TiRu5Si4(101) slab [P4/mmm, no. 123], d_slab = 11.5 Å by r2SCAN+D3(BJ)-ATM -> density of electronic states g(E) within roughly 0.2 eV on either side of the Fermi level 0.370 states/eV per atom
ScZr4Cu [P4/mmm, no. 123] by hybrid DFT (HSE06) -> density of electronic states g(E) within roughly 0.2 eV on either side of the Fermi level 0.948 states/eV per atom
Mg2LaPd(001) slab [Cmcm, no. 63], d_slab = 12.4 Å by DFT (r2SCAN) -> density of electronic states g(E) within roughly 0.2 eV on either side of the Fermi level 0.440 states/eV per atom
YCuP(11-20) slab [P-6m2, no. 187], d_slab = 7.8 Å by DFT-PBEsol -> density of electronic states g(E) within roughly 0.2 eV on either side of the Fermi level 0.729 states/eV per atom
ZrRu2Si2 [I4/mmm], (100) surface, 8.1 Å film by vdW-DF-cx -> density of electronic states g(E) within roughly 0.2 eV on either side of the Fermi level 0.638 states/eV per atom
Mg3Y3PtPd2(10-10) slab [P-62m, no. 189], d_slab = 12.6 Å by r2SCAN+SOC -> density of electronic states g(E) within roughly 0.2 eV on either side of the Fermi level 0.784 states/eV per atom
Pd7SnGe2 [I4/mmm] by HISS -> density of electronic states g(E) within roughly 0.2 eV on either side of the Fermi level 0.276 states/eV per atom
HfNiP(010) slab [Pnma, no. 62], d_slab = 7.3 Å by DFT (r2SCAN) -> density of electronic states g(E) within roughly 0.2 eV on either side of the Fermi level 0.771 states/eV per atom
V5GaAl2 [I4/mmm, no. 139] by WC -> density of electronic states g(E) within roughly 0.2 eV on either side of the Fermi level 0.869 states/eV per atom
HfTiMo2N4 [C2/m, no. 12] by DFT-PBEsol -> density of electronic states g(E) within roughly 0.2 eV on either side of the Fermi level 0.339 states/eV per atom, VRH shear modulus G 197.8 GPa, Hill Young's modulus EH 490.5 GPa, ν_VRH 0.240, polycrystalline longitudinal sound velocity 7.729 km s⁻¹, transverse sound velocity vt of the polycrystalline aggregate 4.521 km s⁻¹
CoPdNi2(110) slab [P4/mmm, no. 123], d_slab = 9.1 Å by HSE12s (remark: doubtful: the cells may be in different spin or electronic states, so their differences needn't come from the stated change) -> density of electronic states g(E) within roughly 0.2 eV on either side of the Fermi level 0.200 states/eV per atom, spin polarization P close to the Fermi level -18.73 %, largest atomic spin magnetic moment 2.433 Bohr magnetons
MoGeSi [P4/nmm], (100) surface, 6.8 Å film by DFT (LDA) -> density of electronic states g(E) within roughly 0.2 eV on either side of the Fermi level 0.471 states/eV per atom
YNiGe2(100) slab [Cmcm, no. 63], d_slab = 8.1 Å by hybrid DFT (HSE06) -> density of electronic states g(E) within roughly 0.2 eV on either side of the Fermi level 0.396 states/eV per atom
Ni3In [Pm-3m], (311) surface, 4.4 Å film by HISS -> density of electronic states g(E) within roughly 0.2 eV on either side of the Fermi level 0.336 states/eV per atom, spin polarization P close to the Fermi level -3.77 %, largest atomic spin magnetic moment 0.976 Bohr magnetons
NiCu3Al3 [R3m], (11-20) surface, 4.0 Å film by hybrid DFT (HSE06) -> density of electronic states g(E) within roughly 0.2 eV on either side of the Fermi level 0.468 states/eV per atom
CeRuSn(010) slab [C2/m, no. 12], d_slab = 9.5 Å by hybrid DFT (HSE06) -> density of electronic states g(E) within roughly 0.2 eV on either side of the Fermi level 0.361 states/eV per atom
HfTiN2(11-20) slab [R-3m, no. 166], d_slab = 7.7 Å by optB88-vdW -> density of electronic states g(E) within roughly 0.2 eV on either side of the Fermi level 0.599 states/eV per atom
Mg3NiIn3Ge2 [P-62m, no. 189] by DFT (LDA) -> density of electronic states g(E) within roughly 0.2 eV on either side of the Fermi level 0.291 states/eV per atom
Cu3AsSe4(010) slab [Pmn21, no. 31], d_slab = 13.4 Å by hybrid DFT (HSE06) -> density of electronic states g(E) within roughly 0.2 eV on either side of the Fermi level 0.336 states/eV per atom
CaMgPt2Al(100) slab [I-4m2, no. 119], d_slab = 12.3 Å by DFT-PBEsol -> density of electronic states g(E) within roughly 0.2 eV on either side of the Fermi level 0.399 states/eV per atom
Sc3PdO, slab cut parallel to the (100) plane, ~9 Å thick, indexed on the ordered crystal's axes, outermost Sc replaced by Lu by hybrid DFT (HSE06) -> density of electronic states g(E) within roughly 0.2 eV on either side of the Fermi level 0.544 states/eV per atom
Y3Ir [Pnma], (010) surface, 13.8 Å film by DFT-PBEsol -> density of electronic states g(E) within roughly 0.2 eV on either side of the Fermi level 1.224 states/eV per atom
TiTa2W2Mo4(100) slab [C2/m, no. 12], d_slab = 6.4 Å by vdW-DF -> density of electronic states g(E) within roughly 0.2 eV on either side of the Fermi level 0.922 states/eV per atom
ScSeS(100) slab [P21, no. 4], d_slab = 3.7 Å by WC (remark: doubtful: the cell's symmetry or starting geometry may have kept it from a lower structure) -> density of electronic states g(E) within roughly 0.2 eV on either side of the Fermi level 0.176 states/eV per atom